Calculated properties

| crystal | case | method | remark | binding energy of occupied level 18, counted from the highest, with levels of like energy grouped [eV] | binding energy of occupied level 19, counted from the highest, with levels of like energy grouped [eV] | binding energy of occupied level 20, counted from the highest, with levels of like energy grouped [eV] | binding energy of occupied level 21, counted from the highest, with levels of like energy grouped [eV] | binding energy of occupied level 22, counted from the highest, with levels of like energy grouped [eV] |
|---|---|---|---|---|---|---|---|---|
| gaseous PhNMe2 | name: N,N-dimethylaniline | G0W0@ωB97X-D3(BJ)//ωB97X-D3(BJ) | not checked against measurements | 21.2 | 23.2 | 23.5 | 25.9 | 29.0 |